| Formula | Symmetry | System | Method | Remark | Result |
|---|---|---|---|---|---|
| SnTaTiSe6 | No. 156 | fixed HfTaSnSe6 cell | vdW-DF2 | - | DOS near EF (about ±0.2 eV) 0.487 states/eV per atom |
| GdIr2Ga2 | I4/mmm | - | PBEsol+SOC | - | DOS near EF (about ±0.2 eV) 0.562 states/eV per atom; maximum local spin moment 6.762 μB; magnitude of the largest atomic orbital magnetic moment 0.040 μB |
| Ag2Pt6B | No. 225 | - | optB86b-vdW | doubtful | DOS near EF (about ±0.2 eV) 0.871 states/eV per atom |
| Lu2NS | No. 160 | - | r2SCAN+SOC | - | DOS near EF (about ±0.2 eV) 0.386 states/eV per atom; average Fermi velocity 4.275 10⁵ m/s |
| In4PSb3 | R3m | -4.5% biaxial strain in the (0001) plane | DFT-HSE06 | - | DOS near EF (about ±0.2 eV) 0.028 states/eV per atom; elastic strain energy 45.02 meV per atom; mean in-plane stress (negative in compression) -5.192 GPa |
| Bi2AuNi | No. 164 | - | DFT-r2SCAN | - | DOS near EF (about ±0.2 eV) 0.458 states/eV per atom |
| BiVZr | No. 139 | fixed ZrVSb cell | MGGAC | - | DOS near EF (about ±0.2 eV) 0.550 states/eV per atom |
| Cu4IrRh | No. 123 | - | DFT-r2SCAN | - | DOS near EF (about ±0.2 eV) 0.933 states/eV per atom; directionally averaged bare plasma frequency 5.950 eV; bare in-plane plasma frequency ωp,ab 6.835 eV; Drude plasma frequency for light polarized along c 3.572 eV; ⟨ρλ⟩ (orientational average) 7.620 10⁻¹⁶ Ω m²; basal-plane ρλ 6.020 10⁻¹⁶ Ω m² |
| Al2GaY | No. 123 | - | r2SCAN+rVV10 | - | DOS near EF (about ±0.2 eV) 0.359 states/eV per atom |
| CdHgSe2 | P4/mmm | - | DFT-HSE06 | - | DOS near EF (about ±0.2 eV) 0.246 states/eV per atom; average Fermi velocity 5.364 10⁵ m/s |
| CaAlSi | Imma | - | rVV10 | - | DOS near EF (about ±0.2 eV) 0.377 states/eV per atom |
| cubic perovskite BaNbO3 | Pm-3m | - | LDA+SOC | - | DOS near EF (about ±0.2 eV) 0.235 states/eV per atom |
| TaNbAsBi | Pc | - | HISS | - | DOS near EF (about ±0.2 eV) 0.134 states/eV per atom |
| V3Rh2Pt | P4/mmm | - | HSE12s | - | DOS near EF (about ±0.2 eV) 0.712 states/eV per atom |
| NiCoTe2O2 | No. 99 | (001)-plane biaxial strain: -2.4% | PBEsol+SOC | - | DOS near EF (about ±0.2 eV) 0.721 states/eV per atom; maximum local spin moment 0.464 μB; magnitude of the largest atomic orbital magnetic moment 0.066 μB |
| AlTi3B | No. 221 | - | DFT-r2SCAN | - | DOS near EF (about ±0.2 eV) 0.553 states/eV per atom |